| crystal | space group | functional | result | experimental value |
|---|---|---|---|---|
| calcite-type FeBO3 | R-3c | r2SCAN | calculated density 4.26 g cm⁻³; E_compound − E_competing phases 1 meV/atom; cohesive energy E_c 5.99 eV atom⁻¹ | density 4.28 g/cm³ (trigonal, 298 K, X-ray density) |
| V3Ge5As | C2 | r2SCAN | calculated density 7.48 g cm⁻³; E_compound − E_competing phases 171 meV/atom; cohesive energy E_c 4.16 eV atom⁻¹; density of states at the Fermi level 0.24 per eV per atom | - |
| Hf2Te13 | C2/m | r2SCAN+D4 | calculated density 6.60 g cm⁻³; E_compound − E_competing phases 42 meV/atom; density of states at the Fermi level 0.36 per eV per atom | - |
| TlAgCd2S4 | Pmn21 | r2SCAN+rVV10 | calculated density 5.49 g cm⁻³; E_compound − E_competing phases 18 meV/atom; cohesive energy E_c 3.05 eV atom⁻¹ | - |
| Au2Ti6N5 | P4/mmm | r2SCAN | calculated density 7.98 g cm⁻³; E_compound − E_competing phases 161 meV/atom; cohesive energy E_c 5.98 eV atom⁻¹; density of states at the Fermi level 0.49 per eV per atom | - |
| Nb2PdSe6 | C2/m | r2SCAN+rVV10 | calculated density 6.36 g cm⁻³; E_compound − E_competing phases -4 meV/atom; cohesive energy E_c 4.61 eV atom⁻¹; density of states at the Fermi level 0.17 per eV per atom | - |
| CdSe2O5 | Pbcn | r2SCAN+rVV10 | calculated density 4.75 g cm⁻³; E_compound − E_competing phases 2 meV/atom; cohesive energy E_c 3.63 eV atom⁻¹ | - |
| titanite-type MnSi2O5 | - | r2SCAN+U | calculated density 4.08 g cm⁻³; E_compound − E_competing phases 73 meV/atom | - |
| EuSc22HfTe12Se24 | Pmm2 | r2SCAN+rVV10 | calculated density 4.89 g cm⁻³; E_compound − E_competing phases 49 meV/atom; cohesive energy E_c 5.02 eV atom⁻¹ | - |
| In4SnSe3S | Pa-3 | r2SCAN+rVV10 | calculated density 5.58 g cm⁻³; E_compound − E_competing phases -9 meV/atom; cohesive energy E_c 3.41 eV atom⁻¹ | - |
| ScZrW3C5 | P3m1 | r2SCAN | calculated density 11.22 g cm⁻³; E_compound − E_competing phases 38 meV/atom; cohesive energy E_c 7.59 eV atom⁻¹; density of states at the Fermi level 0.37 per eV per atom | - |
| SrGe4O9 | P321 | r2SCAN | calculated density 4.87 g cm⁻³; E_compound − E_competing phases -7 meV/atom; cohesive energy E_c 5.14 eV atom⁻¹ | - |
| HfZrGe | P4/mbm | r2SCAN | calculated density 9.66 g cm⁻³; E_compound − E_competing phases 6 meV/atom; cohesive energy E_c 6.07 eV atom⁻¹; density of states at the Fermi level 0.46 per eV per atom | - |
| NiCuAu6In | P1 | r2SCAN | calculated density 15.88 g cm⁻³; E_compound − E_competing phases 56 meV/atom; cohesive energy E_c 3.52 eV atom⁻¹; density of states at the Fermi level 0.32 per eV per atom | - |
| Pd2Cu | P-3m1 | r2SCAN | calculated density 11.00 g cm⁻³; E_compound − E_competing phases 24 meV/atom; cohesive energy E_c 4.09 eV atom⁻¹; density of states at the Fermi level 1.09 per eV per atom | - |
| LuZnBe(PO4)F4 | Pmma | r2SCAN | calculated density 5.38 g cm⁻³; E_compound − E_competing phases 53 meV/atom; cohesive energy E_c 5.44 eV atom⁻¹ | - |